r²SCAN gives a neutral missing Ge atom (VGe) (site 4 of 5) in monoclinic Ge₅Si₁₁ (Cm, #8) (periodic cell with 32 atoms) (remark: doubtful: a label or description may not fit the structure that was computed) a mean outward shift of the defect site's first shell of neighbours of -0.607 Å and a largest shift of a host atom of 2.051 Å. r²SCAN gives neutral antisite Ag on the Zn sublattice (AgZn) in monoclinic Ag₃GaMgZn (P2₁/m, #11) (periodic cell with 36 atoms) a mean outward shift of the defect site's first shell of neighbours of 0.027 Å and a largest shift of a host atom of 0.086 Å. r²SCAN gives a neutral missing Te atom (VTe) (next to 1 Sc, 3 Tl and 2 Y) in monoclinic ScTe₄Tl₂Y (P2/m, #10) (periodic cell with 32 atoms) a mean outward shift of the defect site's first shell of neighbours of -0.199 Å and a largest shift of a host atom of 0.562 Å. r²SCAN gives a neutral Si vacancy (next to 6 Ru and 3 Zr) in ZrRuSi (Cc) (36-atom cell) a mean outward shift of the defect site's first shell of neighbours of -0.056 Å and a largest shift of a host atom of 0.535 Å. GGA-PBEsol gives neutral antisite As on the Ga sublattice (AsGa) in rhombohedral Al₄AsGaP₄ (R3m, #160) (periodic cell with 70 atoms) a mean outward shift of the defect site's first shell of neighbours of 0.135 Å and a largest shift of a host atom of 0.142 Å. r²SCAN predicts that a neutral Zn vacancy (site 4 of 4) in CdZn2Te3 (P3m1) (36-atom cell) has a mean outward shift of the defect site's first shell of neighbours of -0.116 Å and a largest shift of a host atom of 0.306 Å. r²SCAN predicts that neutral antisite N on the C sublattice (NC) in rhombohedral CN₂Nb₃ (R32, #155) (periodic cell with 48 atoms) has a mean outward shift of the defect site's first shell of neighbours of 0.010 Å and a largest shift of a host atom of 0.018 Å. r²SCAN predicts that a neutral Mg vacancy in Mg3Y3IrAgCu (P3) (27-atom cell) has a mean outward shift of the defect site's first shell of neighbours of -0.005 Å and a largest shift of a host atom of 0.182 Å. r2SCAN+D3(BJ) gives a neutral missing Zr atom (VZr) (site 1 of 2) in monoclinic Te₈TiZr₃ (C2/m, #12) (periodic cell with 24 atoms) a mean outward shift of the defect site's first shell of neighbours of -0.076 Å and a largest shift of a host atom of 0.249 Å. GGA-PBEsol predicts that neutral antisite La on the In sublattice (LaIn) (12-fold site) in tetragonal FeIn₅La (P4/mmm, #123) (periodic cell with 28 atoms) (remark: not the ground state) has a mean outward shift of the defect site's first shell of neighbours of 0.026 Å and a largest shift of a host atom of 0.089 Å. r²SCAN predicts that a neutral missing C atom (VC) (site 3 of 3) in monoclinic C₃Ge₇Si₂ (Cm, #8) (periodic cell with 36 atoms) has a mean outward shift of the defect site's first shell of neighbours of -0.198 Å and a largest shift of a host atom of 1.308 Å. r²SCAN predicts that a neutral missing Sb atom (VSb) in tetragonal O₄SbSc (I4₁md, #109) (periodic cell with 24 atoms) has a mean outward shift of the defect site's first shell of neighbours of 0.138 Å and a largest shift of a host atom of 0.358 Å. r2SCAN+D3(BJ) predicts that a neutral missing Se atom (VSe) (site 2 of 5) in trigonal Hf₄Se₁₀Ta (P3̄m1, #164) (periodic cell with 45 atoms) has a mean outward shift of the defect site's first shell of neighbours of 0.300 Å and a largest shift of a host atom of 0.322 Å. r²SCAN gives neutral antisite Li on the K sublattice (LiK) in monoclinic KLiMgO₂ (C2/m, #12) (periodic cell with 30 atoms) a mean outward shift of the defect site's first shell of neighbours of -0.046 Å and a largest shift of a host atom of 0.470 Å. r²SCAN gives a neutral Ta vacancy (next to 4 Nb and 4 Ta) in Ta3Nb (P4/mmm) (32-atom cell) a mean outward shift of the defect site's first shell of neighbours of -0.169 Å and a largest shift of a host atom of 0.188 Å. r²SCAN predicts that neutral antisite Al on the Sc sublattice (AlSc) in hexagonal Al₂P₃Sc (P6̄m2, #187) (periodic cell with 24 atoms) has a mean outward shift of the defect site's first shell of neighbours of -0.036 Å and a largest shift of a host atom of 0.036 Å. r²SCAN gives a neutral In vacancy (next to 4 S) in AgIn5S4Se4 (P-42m) (28-atom cell) a mean outward shift of the defect site's first shell of neighbours of 0.063 Å and a largest shift of a host atom of 0.132 Å. r²SCAN gives neutral antisite Ca on the Pb sublattice (CaPb) in monoclinic CaPbSe₄Sr₂ (P2/m, #10) (periodic cell with 32 atoms) a mean outward shift of the defect site's first shell of neighbours of -0.067 Å and a largest shift of a host atom of 0.072 Å. r²SCAN gives neutral antisite Sn on the Si sublattice (SnSi) (site 4 of 5) in monoclinic Si₄Sn (Cm, #8) (periodic cell with 30 atoms) a mean outward shift of the defect site's first shell of neighbours of 0.171 Å and a largest shift of a host atom of 0.175 Å. r²SCAN gives a neutral missing Zn atom (VZn) in monoclinic La₂PdZn (P2₁/m, #11) (periodic cell with 32 atoms) a mean outward shift of the defect site's first shell of neighbours of 0.004 Å and a largest shift of a host atom of 0.184 Å. r²SCAN predicts that neutral antisite Sn on the Si sublattice (SnSi) (site 4 of 4) in monoclinic Si₄Sn₃ (C2/m, #12) (periodic cell with 42 atoms) has a mean outward shift of the defect site's first shell of neighbours of 0.171 Å and a largest shift of a host atom of 0.173 Å. r²SCAN predicts that a neutral missing Sn atom (VSn) in trigonal PdSnY (P31m, #157) (periodic cell with 27 atoms) has a mean outward shift of the defect site's first shell of neighbours of 0.096 Å and a largest shift of a host atom of 0.132 Å. r²SCAN predicts that a neutral missing Zn atom (VZn) (site 4 of 7) in triclinic MgS₄Se₄Zn₇ (P1, #1) (periodic cell with 32 atoms) has a mean outward shift of the defect site's first shell of neighbours of -0.089 Å and a largest shift of a host atom of 0.160 Å. GGA-PBEsol predicts that a neutral missing Zn atom (VZn) in monoclinic Gd₂O₄Zn (C2/m, #12) (periodic cell with 28 atoms) has a mean outward shift of the defect site's first shell of neighbours of 0.205 Å and a largest shift of a host atom of 0.240 Å.